Relaxed structures from a DFT study of N on O's site next to a vacancy of Al in Al2O3 (C2/m); at a 3-fold site of O

They can include metastable forms, forms that only their symmetry keeps from distorting, and reference structures, such as a clean host or a free molecule. Many lattices were held, and may come from another functional. Learned potentials proposed many of the starting structures, and made any amorphous part.

A supercell with the defect (75 Al, 1 N and 113 O atoms, charge +4), relaxed in r2SCAN:
189
Lattice="1.3533 11.64 -5.4554 -10.4556 5.82 -5.4297 3.1978 7.275 10.8979" pbc="T T T"
Al -8.385 14.553 -9.255
Al -8.425 17.473 -9.267
O -7.944 11.592 -7.55
O -7.985 14.542 -7.551
O -8.009 17.469 -7.564
Al -5.228 13.063 -7.032
Al -5.219 15.975 -6.993
O -4.362 11.529 -6.774
O -4.292 14.512 -6.743
Al -8.374 10.181 -6.397
Al -8.321 13.092 -6.42
Al -2.464 14.528 -6.444
Al -8.323 15.998 -6.422
O -0.644 11.586 -5.833
O -6.508 13.08 -5.773
O -6.513 16.015 -5.766
O -6.507 18.927 -5.796
O -6.548 10.141 -5.743
O -8.468 8.661 -5.06
O -2.599 10.098 -5.12
O -8.502 11.622 -5.061
O -2.622 13.05 -5.08
O -8.493 14.552 -5.064
O -2.605 15.997 -5.091
Al -0.786 13.084 -4.47
Al -0.714 10.183 -4.449
Al -6.679 11.692 -4.402
Al -6.673 14.575 -4.409
Al -6.662 17.473 -4.423
Al -6.663 20.382 -4.431
Al -6.674 5.712 -4.317
Al -6.693 8.844 -4.313
O -4.826 8.719 -4.247
O 1.126 10.185 -4.139
O -4.831 11.64 -4.107
O 1.067 13.083 -4.15
O -4.829 14.562 -4.083
O -4.813 17.469 -4.105
Al -3.876 7.269 -3.861
Al -3.893 10.178 -3.875
Al -3.895 13.102 -3.811
Al -3.874 16.011 -3.815
O -6.907 7.274 -3.358
O -6.989 4.314 -3.251
O -1.037 8.716 -3.333
O -1.076 11.618 -3.347
O -6.993 13.122 -3.276
O -1.089 14.536 -3.32
O -6.998 16.033 -3.279
O -6.966 18.934 -3.282
O -6.986 21.834 -3.28
O -6.999 10.241 -3.244
O -3.495 7.255 -2.166
O -3.5 10.144 -2.173
O -3.453 18.953 -2.161
O -3.494 4.347 -2.142
O -3.48 13.095 -2.093
O -3.456 15.999 -2.093
Al -0.616 11.608 -1.67
Al -0.739 2.924 -1.628
Al -0.658 5.809 -1.614
Al -6.577 7.268 -1.596
Al -0.636 8.708 -1.617
Al -6.582 13.111 -1.575
Al -0.657 14.545 -1.626
Al -6.57 16.018 -1.583
Al -6.461 18.933 -1.608
Al -6.473 21.84 -1.61
Al -6.574 10.202 -1.539
O 0.27 4.335 -1.337
O -5.641 5.809 -1.339
O 0.303 7.249 -1.343
O -5.642 8.729 -1.342
O 0.302 10.164 -1.342
O -5.633 11.659 -1.281
O 0.259 13.083 -1.307
O -5.64 14.562 -1.269
O 0.251 16.009 -1.306
O -5.59 17.452 -1.295
O -5.55 20.395 -1.317
Al -3.808 11.582 -1.06
Al -3.773 17.514 -1.06
Al -3.795 5.801 -1.004
Al -3.794 8.7 -1.021
Al 2.119 13.096 -0.987
Al -3.82 14.549 -0.966
Al -3.734 20.4 -1.008
O -1.95 11.577 -0.459
O -1.995 2.889 -0.363
O -1.961 5.805 -0.389
O -1.952 8.713 -0.392
O -1.933 17.512 -0.447
O -7.878 10.195 -0.322
O -7.885 13.11 -0.342
O -1.925 14.541 -0.274
O -3.944 7.276 0.334
O -3.936 10.191 0.338
O 1.946 11.666 0.374
O -3.887 13.15 0.442
O 1.941 14.551 0.376
O -3.874 15.937 0.447
O -3.906 18.906 0.35
O -3.917 21.847 0.368
Al -2.056 12.913 0.753
Al -2.047 16.171 0.757
Al -2.127 4.352 0.982
Al -2.11 7.261 0.968
Al -2.11 10.119 0.954
Al -8.038 11.643 1.018
Al -2.096 18.96 0.972
O -0.276 4.354 1.307
O -0.275 7.28 1.308
O -6.166 8.758 1.332
O -0.284 10.195 1.303
O -0.28 18.899 1.318
O -6.177 11.653 1.354
O -0.349 13.116 1.359
O -6.191 14.554 1.363
O -0.346 15.973 1.364
O -6.136 17.451 1.356
O -6.101 20.357 1.36
Al 0.643 2.898 1.618
Al 0.651 5.82 1.61
Al -5.227 7.293 1.587
Al 0.663 8.736 1.6
Al -5.214 10.203 1.611
Al 0.643 11.65 1.599
Al -5.242 13.102 1.634
Al 0.651 14.544 1.606
Al -5.222 15.992 1.641
Al 0.642 17.441 1.603
Al -5.17 18.897 1.633
O -2.425 5.816 2.1
O -2.429 8.727 2.12
O -2.427 11.665 2.055
O -2.425 17.421 2.063
O -2.425 20.348 2.149
O 1.067 2.908 3.321
O 1.044 5.83 3.321
O 1.034 8.781 3.316
O -4.752 10.246 3.322
O 0.967 11.731 3.327
O -4.779 13.148 3.348
O 1.023 14.547 3.334
O 0.961 17.368 3.331
O 1.025 20.32 3.327
O -4.784 15.966 3.36
Al -1.967 5.849 3.775
Al -2.002 8.76 3.824
Al -2.238 11.615 3.769
Al -2.266 17.486 3.78
O -1.56 13.48 3.864
O -1.567 15.621 3.871
O -1.075 7.308 4.121
O -1.146 10.29 4.106
O -6.955 11.69 4.135
O -7.072 14.552 4.121
N -2.094 14.548 4.243
Al 0.755 7.3 4.443
Al -5.321 14.555 4.438
Al 0.754 4.375 4.457
Al 0.723 10.221 4.452
Al -5.147 11.664 4.488
Al 1.003 13.116 4.493
Al 0.997 15.977 4.492
Al 0.702 18.874 4.461
O -3.094 14.543 4.986
O -3.286 8.753 5.093
O 2.578 10.23 5.076
O -3.33 11.686 5.14
O 2.708 13.122 5.09
O 2.702 15.984 5.089
O 0.578 5.806 5.824
O 0.582 8.766 5.801
O 0.608 11.717 5.777
O -5.249 13.168 5.83
O 0.608 14.547 5.752
Al 2.413 8.734 6.435
Al -3.456 10.156 6.485
Al 2.483 11.625 6.457
Al 2.545 14.54 6.495
O -1.614 13.087 6.66
O -1.621 10.183 6.772
Al -0.672 11.632 7.047
Al -0.691 8.718 7.066
O 2.07 7.274 7.568
O 2.086 10.195 7.562
O 2.149 13.09 7.566
Al 2.466 7.265 9.267

A supercell with the defect (39 Al, 1 N and 59 O atoms, charge +4), relaxed in r2SCAN:
99
Lattice="4.5511 -7.275 5.4425 -4.5511 -7.275 -5.4425 2.7066 0 -10.9108" pbc="T T T"
Al -1.207 -7.275 -14.757
O -0.834 -7.275 -13.027
Al -0.886 -8.692 -11.861
Al -0.885 -5.858 -11.861
O 0.739 -11.538 -11.351
O 0.739 -3.012 -11.351
O 0.821 -8.705 -11.25
O 0.821 -5.846 -11.25
O -1.262 -7.275 -10.593
Al 0.625 -10.132 -9.905
Al 0.625 -4.419 -9.904
Al 0.668 -7.275 -9.846
O 2.343 -13.12 -9.577
O 2.457 -10.183 -9.59
O 2.483 -7.275 -9.569
O 2.457 -4.367 -9.589
O 2.343 -1.43 -9.577
Al 3.348 -11.669 -9.323
Al 3.411 -8.733 -9.292
Al -2.536 -7.276 -9.295
Al 3.411 -5.817 -9.291
Al 3.348 -2.881 -9.324
O 0.278 -11.653 -8.849
O 0.287 -8.722 -8.764
O 0.288 -5.829 -8.763
O 0.278 -2.897 -8.849
O 3.645 -11.751 -7.592
O 3.773 -8.759 -7.565
O -2.159 -7.275 -7.593
O 3.772 -5.791 -7.564
O 3.644 -2.799 -7.593
Al 0.477 -11.608 -7.133
Al 0.478 -2.943 -7.132
O 1.161 -13.478 -7.031
Al 0.681 -8.732 -7.046
Al 0.681 -5.819 -7.045
O 1.164 -1.073 -7.027
O 1.558 -10.261 -6.793
O 1.622 -7.276 -6.757
O 1.558 -4.29 -6.792
Al 3.4 -10.258 -6.506
Al 3.4 -4.292 -6.507
Al -2.436 -8.729 -6.446
Al 3.436 -7.276 -6.449
Al -2.436 -5.822 -6.446
O -0.627 -11.646 -5.773
O -0.614 -8.723 -5.805
O 5.31 -7.276 -5.767
O -0.614 -5.827 -5.805
O -0.627 -2.905 -5.773
O 3.309 -11.7 -5.134
O 3.354 -8.71 -5.056
O -2.627 -7.276 -5.087
O 3.355 -5.846 -5.053
O 3.308 -2.851 -5.134
Al 5.186 -8.918 -4.722
Al 5.186 -5.633 -4.722
Al -0.767 -10.13 -4.451
Al -0.773 -7.276 -4.451
Al -0.767 -4.422 -4.45
O 1.085 -13.084 -4.228
O 1.085 -1.468 -4.227
O 1.087 -10.175 -4.123
O 1.08 -7.276 -4.101
O 1.088 -4.376 -4.122
Al 2.033 -11.632 -3.858
Al 2.033 -2.92 -3.858
Al 2.026 -8.727 -3.827
Al 2.026 -5.825 -3.827
O -1.11 -11.568 -3.289
O -1.11 -8.717 -3.307
O -1.11 -5.835 -3.307
O -1.11 -2.984 -3.289
O 2.464 -11.63 -2.149
O 2.512 -8.7 -2.122
O 2.513 -5.851 -2.121
O 2.465 -2.921 -2.149
Al -0.62 -11.59 -1.621
Al -0.637 -8.728 -1.632
Al -0.636 -5.824 -1.631
Al -0.62 -2.962 -1.621
O 0.254 -13.075 -1.334
O 0.319 -10.152 -1.324
O 0.268 -7.276 -1.335
O 0.319 -4.4 -1.324
O 0.254 -1.477 -1.334
N 5.184 -7.276 -1.217
Al 2.119 -10.189 -0.988
Al 2.013 -7.276 -1.033
Al 2.119 -4.362 -0.988
O 4.179 -7.276 -0.475
O 1.94 -11.654 0.355
O 2.029 -8.671 0.363
O 2.029 -5.881 0.364
O 1.94 -2.897 0.355
Al 3.779 -8.849 1.104
Al 3.779 -5.702 1.104
O 3.546 -7.276 2.08
Al 3.905 -7.276 3.822

A supercell with the defect (39 Al, 1 N and 59 O atoms, charge +4), relaxed in HSE06:
99
Lattice="4.5511 -7.275 5.4425 -4.5511 -7.275 -5.4425 2.7066 0 -10.9108" pbc="T T T"
Al -1.21 -7.275 -14.757
O -0.841 -7.275 -13.024
Al -0.881 -8.692 -11.86
Al -0.881 -5.858 -11.859
O 0.739 -11.539 -11.355
O 0.739 -3.012 -11.355
O 0.822 -8.705 -11.252
O 0.822 -5.846 -11.252
O -1.26 -7.275 -10.59
Al 0.627 -10.131 -9.904
Al 0.627 -4.419 -9.904
Al 0.67 -7.275 -9.843
O 2.343 -13.12 -9.579
O 2.458 -10.184 -9.59
O 2.485 -7.275 -9.568
O 2.458 -4.367 -9.589
O 2.343 -1.43 -9.579
Al 3.346 -11.67 -9.323
Al 3.409 -8.734 -9.29
Al -2.537 -7.276 -9.292
Al 3.409 -5.816 -9.289
Al 3.346 -2.88 -9.323
O 0.279 -11.652 -8.853
O 0.279 -2.898 -8.852
O 0.292 -8.721 -8.764
O 0.292 -5.829 -8.764
O 3.64 -11.754 -7.591
O 3.765 -8.762 -7.562
O -2.161 -7.275 -7.591
O 3.765 -5.789 -7.562
O 3.639 -2.797 -7.591
Al 0.467 -11.602 -7.138
Al 0.468 -2.95 -7.137
O 1.138 -13.49 -7.04
Al 0.684 -8.732 -7.045
Al 0.684 -5.819 -7.045
O 1.141 -1.063 -7.037
O 1.553 -10.264 -6.794
O 1.621 -7.276 -6.755
O 1.553 -4.288 -6.794
Al 3.396 -10.261 -6.508
Al 3.397 -4.289 -6.509
Al -2.435 -8.729 -6.445
Al 3.435 -7.276 -6.447
Al -2.435 -5.822 -6.445
O -0.628 -11.647 -5.775
O -0.613 -8.724 -5.806
O 5.311 -7.275 -5.77
O -0.613 -5.827 -5.806
O -0.628 -2.904 -5.775
O 3.309 -11.701 -5.133
O 3.356 -8.707 -5.052
O -2.625 -7.276 -5.083
O 3.356 -5.845 -5.051
O 3.309 -2.85 -5.133
Al 5.187 -8.92 -4.727
Al 5.187 -5.63 -4.728
Al -0.764 -10.129 -4.45
Al -0.771 -7.276 -4.45
Al -0.765 -4.422 -4.45
O 1.087 -13.084 -4.226
O 1.087 -1.468 -4.225
O 1.091 -10.175 -4.123
O 1.082 -7.275 -4.1
O 1.091 -4.376 -4.123
Al 2.034 -11.632 -3.857
Al 2.034 -2.92 -3.856
Al 2.025 -8.727 -3.825
Al 2.026 -5.824 -3.825
O -1.103 -11.567 -3.289
O -1.104 -8.717 -3.307
O -1.104 -5.835 -3.307
O -1.104 -2.985 -3.289
O 2.465 -11.629 -2.147
O 2.508 -8.7 -2.119
O 2.508 -5.851 -2.118
O 2.465 -2.922 -2.147
Al -0.616 -11.59 -1.621
Al -0.633 -8.728 -1.632
Al -0.633 -5.823 -1.632
Al -0.617 -2.962 -1.621
O 0.255 -13.074 -1.333
O 0.319 -10.152 -1.322
O 0.266 -7.276 -1.333
O 0.319 -4.399 -1.322
O 0.255 -1.477 -1.333
N 5.172 -7.276 -1.224
Al 2.118 -10.189 -0.986
Al 2.009 -7.276 -1.031
Al 2.118 -4.362 -0.986
O 4.185 -7.277 -0.479
O 1.941 -11.654 0.358
O 2.029 -8.67 0.368
O 2.029 -5.881 0.368
O 1.941 -2.897 0.358
Al 3.78 -8.849 1.108
Al 3.78 -5.703 1.108
O 3.551 -7.276 2.083
Al 3.91 -7.276 3.824

A supercell with the defect (39 Al, 1 N and 59 O atoms, charge +4), relaxed in PBEsol:
99
Lattice="4.5511 -7.275 5.4425 -4.5511 -7.275 -5.4425 2.7066 0 -10.9108" pbc="T T T"
Al -1.197 -7.275 -14.758
O -0.82 -7.275 -13.027
Al -0.9 -8.693 -11.863
Al -0.899 -5.857 -11.863
O 0.738 -11.532 -11.349
O 0.738 -3.018 -11.349
O 0.816 -8.703 -11.246
O 0.817 -5.847 -11.246
O -1.268 -7.275 -10.597
Al 0.621 -10.133 -9.908
Al 0.659 -7.275 -9.852
Al 0.62 -4.418 -9.907
O 2.343 -13.122 -9.573
O 2.453 -10.181 -9.593
O 2.477 -7.275 -9.57
O 2.452 -4.369 -9.592
O 2.342 -1.428 -9.573
Al 3.351 -11.667 -9.325
Al 3.415 -8.732 -9.294
Al -2.53 -7.276 -9.287
Al 3.415 -5.818 -9.294
Al 3.35 -2.883 -9.325
O 0.263 -11.66 -8.855
O 0.263 -2.891 -8.853
O 0.263 -8.722 -8.769
O 0.264 -5.829 -8.768
O 3.651 -11.747 -7.592
O 3.79 -8.757 -7.565
O -2.138 -7.275 -7.587
O 3.79 -5.794 -7.565
O 3.65 -2.803 -7.592
Al 0.471 -11.613 -7.134
Al 0.674 -8.734 -7.05
Al 0.473 -2.939 -7.133
O 1.189 -13.475 -7.023
Al 0.674 -5.818 -7.05
O 1.195 -1.079 -7.014
O 1.557 -10.263 -6.796
O 1.621 -7.276 -6.761
O 1.557 -4.289 -6.795
Al 3.399 -10.253 -6.505
Al 3.434 -7.275 -6.454
Al 3.399 -4.297 -6.506
Al -2.432 -8.73 -6.444
Al -2.432 -5.821 -6.444
O -0.622 -11.648 -5.761
O -0.611 -8.723 -5.796
O 5.311 -7.275 -5.76
O -0.612 -5.828 -5.796
O -0.622 -2.904 -5.761
O 3.304 -11.697 -5.139
O 3.35 -8.709 -5.067
O -2.626 -7.276 -5.098
O 3.35 -5.843 -5.066
O 3.304 -2.854 -5.14
Al 5.186 -8.913 -4.723
Al 5.187 -5.638 -4.723
Al -0.775 -7.276 -4.451
Al -0.77 -10.131 -4.45
Al -0.77 -4.42 -4.45
O 1.083 -13.084 -4.222
O 1.083 -1.468 -4.22
O 1.081 -10.177 -4.116
O 1.075 -7.275 -4.095
O 1.082 -4.374 -4.115
Al 2.039 -11.631 -3.853
Al 2.04 -2.92 -3.852
Al 2.028 -8.728 -3.826
Al 2.029 -5.823 -3.825
O -1.136 -11.566 -3.29
O -1.136 -8.716 -3.31
O -1.136 -5.835 -3.31
O -1.137 -2.985 -3.29
O 2.49 -11.627 -2.144
O 2.541 -8.701 -2.122
O 2.542 -5.85 -2.121
O 2.492 -2.924 -2.143
Al -0.622 -11.587 -1.624
Al -0.645 -8.726 -1.634
Al -0.645 -5.825 -1.634
Al -0.623 -2.964 -1.624
O 0.259 -13.074 -1.338
O 0.324 -10.147 -1.33
O 0.273 -7.275 -1.341
O 0.324 -4.403 -1.33
O 0.259 -1.478 -1.337
N 5.206 -7.277 -1.211
Al 2.123 -10.186 -0.987
Al 2.023 -7.276 -1.037
Al 2.124 -4.365 -0.986
O 4.191 -7.278 -0.474
O 1.938 -11.651 0.345
O 1.938 -2.9 0.345
O 2.03 -8.668 0.353
O 2.03 -5.883 0.353
Al 3.779 -8.848 1.103
Al 3.779 -5.704 1.104
O 3.532 -7.276 2.076
Al 3.902 -7.276 3.821

A supercell with the defect (39 Al, 1 N and 59 O atoms, charge +4), relaxed in RPBE:
99
Lattice="4.5511 -7.275 5.4425 -4.5511 -7.275 -5.4425 2.7066 0 -10.9108" pbc="T T T"
Al -1.199 -7.275 -14.759
O -0.802 -7.275 -13.035
Al -0.9 -8.693 -11.87
Al -0.899 -5.857 -11.869
O 0.741 -11.533 -11.346
O 0.741 -3.017 -11.346
O 0.817 -8.703 -11.246
O 0.818 -5.847 -11.246
O -1.278 -7.275 -10.601
Al 0.614 -10.132 -9.904
Al 0.614 -4.418 -9.903
Al 0.653 -7.275 -9.848
O 2.338 -13.122 -9.566
O 2.449 -10.18 -9.588
O 2.473 -7.275 -9.565
O 2.449 -4.37 -9.588
O 2.337 -1.428 -9.566
Al 3.349 -11.666 -9.326
Al 3.415 -8.732 -9.295
Al -2.532 -7.276 -9.287
Al 3.415 -5.818 -9.294
Al 3.349 -2.883 -9.327
O 0.248 -11.66 -8.85
O 0.246 -8.722 -8.764
O 0.246 -5.829 -8.764
O 0.247 -2.89 -8.849
O 3.665 -11.745 -7.598
O 3.805 -8.755 -7.569
O -2.121 -7.275 -7.592
O 3.805 -5.795 -7.569
O 3.665 -2.805 -7.599
Al 0.471 -11.61 -7.133
Al 0.673 -8.733 -7.05
Al 0.674 -5.818 -7.05
Al 0.472 -2.942 -7.132
O 1.214 -13.468 -7.032
O 1.219 -1.086 -7.024
O 1.56 -10.262 -6.8
O 1.623 -7.276 -6.766
O 1.56 -4.29 -6.799
Al 3.403 -10.253 -6.511
Al -2.429 -8.73 -6.45
Al 3.438 -7.275 -6.457
Al 3.403 -4.297 -6.512
Al -2.429 -5.821 -6.45
O -0.616 -11.649 -5.757
O -0.607 -8.723 -5.794
O 5.315 -7.275 -5.754
O -0.608 -5.828 -5.794
O -0.616 -2.903 -5.757
O 3.295 -11.698 -5.144
O 3.346 -8.705 -5.064
O -2.633 -7.276 -5.1
O 3.347 -5.846 -5.063
O 3.294 -2.852 -5.144
Al 5.182 -8.912 -4.716
Al 5.182 -5.638 -4.716
Al -0.775 -10.13 -4.445
Al -0.781 -7.276 -4.447
Al -0.775 -4.421 -4.445
O 1.078 -13.084 -4.211
O 1.077 -1.468 -4.209
O 1.078 -10.176 -4.11
O 1.071 -7.275 -4.089
O 1.078 -4.375 -4.11
Al 2.037 -11.631 -3.853
Al 2.038 -2.921 -3.852
Al 2.028 -8.727 -3.825
Al 2.029 -5.824 -3.825
O -1.155 -11.565 -3.282
O -1.153 -8.716 -3.304
O -1.153 -5.835 -3.304
O -1.156 -2.987 -3.282
O 2.505 -11.626 -2.149
O 2.559 -8.699 -2.129
O 2.56 -5.852 -2.128
O 2.506 -2.925 -2.149
Al -0.622 -11.587 -1.622
Al -0.647 -8.725 -1.634
Al -0.646 -5.826 -1.634
Al -0.622 -2.965 -1.622
O 0.26 -13.074 -1.344
O 0.327 -10.146 -1.336
O 0.277 -7.276 -1.346
O 0.327 -4.405 -1.335
O 0.26 -1.477 -1.343
N 5.222 -7.277 -1.223
Al 2.128 -10.185 -0.991
Al 2.029 -7.276 -1.044
Al 2.129 -4.366 -0.991
O 4.2 -7.277 -0.491
O 1.933 -11.651 0.342
O 1.933 -2.9 0.343
O 2.027 -8.668 0.351
O 2.027 -5.884 0.352
Al 3.773 -8.85 1.114
Al 3.773 -5.701 1.114
O 3.513 -7.276 2.083
Al 3.897 -7.276 3.824
